{"compound": "L10 PtZn", "space_group": "P4/mmm", "system": "(110) surface, 18.3 Å film", "method": "GGA-PBE", "density of states within about 0.2 eV of the Fermi level [states/eV per atom]": 0.276}